First-principles data

methylated amorphous SiO2 (a model of SiOCH), with 2.8 Si-CH3 and 1.4 OH per nm², carrying the product of O-H* + MoO2Br2 → O-MoO2Br* + HBr, H2 adsorbed, 1.45 nm² cell by transition-state theory on optB88-vdW//r²SCAN+rVV10 (remark: not checked against measurements; one patch of a glass that a learned potential made; the slab may have a lower form) → log10(k<sub>des</sub>/s⁻¹) for molecular desorption at 150 °C 12.3, log10(k<sub>des</sub>/s⁻¹) for molecular desorption at 250 °C 12.3, log10(k<sub>des</sub>/s⁻¹) for molecular desorption at 350 °C 12.3, log10(k<sub>des</sub>/s⁻¹) for molecular desorption at 450 °C 12.3